Simulation summary

With r²SCAN, we obtain for MoS₂Se₂W (P6̄m2) a hole mass (harmonic mean over directions) of 0.779 m_e.
Calculations on Sn2CdHgTe4 (Cm) with PBEsol yield a hole mass (harmonic mean over directions) of 0.244 m_e.